Calculated properties

TaW3Cu2 in Cmmm (+3% uniaxial strain along [010]) was studied in PET-MAD-S 1.6 (machine-learned potential), where its energy relative to the unstrained cell equals 10.20 meV/atom and its uniaxial stress, positive in tension equals 7.391 GPa.
NbTaSc2O8 in Pnc2, orthorhombic (-1.2% biaxial strain in the (001) plane) was studied in MACE-MPA-0 (machine-learned potential), where its energy relative to the unstrained cell equals 3.596 meV/atom and its mean in-plane stress, positive in tension equals -4.075 GPa.
UCoP2 in P4/nmm (+3% uniaxial strain along [001]) was studied in DFT (LDA) (remark: doubtful), where its energy relative to the unstrained cell equals 3.212 meV/atom and its uniaxial stress, positive in tension equals 1.748 GPa.
A15 IrTi3 (+1.5% uniaxial strain along [110]) was studied in DFT (r2SCAN), where its energy relative to the unstrained cell equals -1.974 meV/atom and its uniaxial stress, positive in tension equals 0.235 GPa.
Within vdW-DF2, ordered Ta0.5Nb0.5As in Imm2, orthorhombic (+2.4% biaxial strain in the (001) plane, other dimensions held) is found to have an energy relative to the unstrained cell of 21.26 meV/atom and a mean in-plane stress, positive in tension of 7.167 GPa.
Ag3Ni5 in Fmmm, orthorhombic (-1.2% uniaxial strain along [100]) was studied in PET-OMat-S (machine-learned potential), where its energy relative to the unstrained cell equals 0.937 meV/atom and its uniaxial stress, positive in tension equals -1.906 GPa.
Au5Ti3 in P4/mmm, tetragonal (+2.25% shear strain between [001] and [100]) was studied in DFT (PBEsol), where its energy relative to the unstrained cell equals 1.911 meV/atom and its shear stress equals 1.634 GPa.
Within DFT (r2SCAN), Zn3Be3S4Te2 in P3m1, trigonal (+1.5% biaxial strain in the (0001) plane) is found to have an energy relative to the unstrained cell of 4.278 meV/atom and a mean in-plane stress, positive in tension of 2.308 GPa.